Calculated properties

Crystal; Space group; Case; Functional; Remark; Result
Cs2VF4; I4/mmm, #139; (001) slab, 7.3 Å thick film; vdW-DF-C09; not the ground state; ionization potential (IP) 0.41 eV
Ir2Cu3Al3; P3m1, #156; neutral Vac_Ir (next to 6 Al and 5 Cu), calculated in a cell of 32 atoms; DFT (PBEsol); -; average DOS within approximately ±0.4 eV of the Fermi level 0.366 states/eV per atom
Pd13Sn2; P-1, #2; (100) slab, 9.0 Å thick film; DFT-LDA; doubtful: it includes the strain energy of another functional's geometry; surface energy γ 2.06 J m⁻²
Zr5Ti2N7; I4/mmm, #139; Ta_Zr (site 2 of 3), 10% Ta doping; r2SCAN+SOC; -; average DOS within approximately ±0.4 eV of the Fermi level 0.397 states/eV per atom
Al2Ge2O7; C2/c, #15; -; DFT-LDA; doubtful: it includes the strain energy of another functional's geometry; formation enthalpy -2.59 eV atom⁻¹
La2PtCuGe4; Amm2, #38; (010) slab, 8.7 Å thick film; r2SCAN meta-GGA; -; surface energy γ 1.18 J m⁻²
Ag6Cu; R-3, #148; (11-20) slab, 11.2 Å thick film; DFT-LDA; doubtful: it includes the strain energy of another functional's geometry; surface energy γ 1.58 J m⁻²
Cu2In2S3Te; C2; Cd substituting for Cu, 1 in 8; MACE-MPA-0 (machine-learned potential); -; substitutional energy -0.17 eV
TlSe-type In0.5Ga0.5Se; I4/mcm, #140; (100) slab, 4.1 Å thick film; HISS; -; electron affinity χ 5.44 eV
InGa7As2Sb6; P1, #1; neutral Vac_Sb (site 2 of 6), calculated in a cell of 32 atoms; DFT-LDA; -; calculated energy separation between the highest filled and lowest empty states 0.000 eV
TaNb7N5; Amm2; neutral Nb vacancy (site 3 of 4), 26-atom cell; r2SCAN meta-GGA; -; average DOS within approximately ±0.4 eV of the Fermi level 0.461 states/eV per atom
Zn3CdHg6S4Te6; Pm; -; r2SCAN meta-GGA; -; "ρ_calc 6.782 g/cm3; average nearest-neighbor distance 2.584 Å; a-axis lattice constant 7.563 Å; b-axis length 4.351 Å; c-axis lattice parameter 18.08 Å; lattice angle β of the conventional cell 98.09 deg"